formula & symmetry & theory & remark & E_form [eV atom⁻¹] \\
\hline
SnGe7 & Pmm2 & GGA-PBEsol & - & 0.02 \\
CuAg2TeS3Cl & Cm, no. 8 & SevenNet-0+D3(BJ) (machine-learned potential) & - & -0.24 \\
HfTi3Si2Ge2 & Pmmm, no. 47 & r²SCAN & - & -0.46 \\
ScAl3O6 & R-3, no. 148 & SevenNet-0 (machine-learned potential) & - & -3.13 \\
CoAg & R-3m, no. 166 & GGA-PBE & - & 0.43 \\
Pb3Sn2S5 & C2/m, no. 12 & DFT-LDA & doubtful: it includes the strain energy of another functional's geometry & -0.56 \\
ScZn4 & I4/mmm, no. 139 & GGA-PBEsol & - & -0.21 \\
Co5Ge2Si3 & P4/mmm, no. 123 & GGA-PBE & doubtful: it includes the strain energy of another functional's geometry & -0.25 \\
CoPtGeSi & Pmn2_1, no. 31 & TPSS & doubtful: it includes the strain energy of another functional's geometry & -0.47 \\
Ca3Sr & P6_3/mmc, no. 194 & PBE+D3 & - & 0.02 \\
MnFePdNi9 & P4mm & GGA-PBE & - & -0.06 \\
ZrRuN2 & P-3m1 & MACE-MPA-0 (machine-learned potential) & doubtful: it relaxed to a cell whose proportions differ from the given one's by over 8% & -0.44 \\